First-principles data

Compound & Case & Theory & Remark & Transition level ε(0/+1) measured down from the CBM [eV] & Transition level ε(-1/0) measured down from the CBM [eV] & Transition level ε(-1/+1) measured from the VBM [eV] & Transition level ε(0/+1) measured from the VBM [eV] & Transition level ε(-1/0) measured from the VBM [eV] \\
\hline
N_O defect in amorphous InGaZnO$_{4}$ with a low mass density of 4.75 g cm⁻³ & on O site, pre-defect bond distances to Ga/In/In = 1.83/2.10/2.21 Å & HSE06 (relaxed in HSE06) & a learned potential made the glass; not checked against measurements, and a related check on crystals missed; one site in one model & 1.71 & 0.58 & 1.48 & 0.92 & 2.05 \\